Computed values

Q: What does r²SCAN+D3(BJ)-ATM give for a neutral Sb antisite on the Hf site in monoclinic HfSbSe4 [C2/m, No. 12] (36-atom host supercell, chemical potentials taken from the elemental phases) (remark: doubtful: it includes the strain energy of another functional's geometry)?
A: The defect formation enthalpy ΔH_f is 4.13 eV.

Q: What does HSE12s give for NiAs-type NbS(10-10) surface (slab thickness = 14.1 Å) (remark: doubtful: it includes the strain energy of another functional's geometry)?
A: The surface energy γ is 0.91 J/m².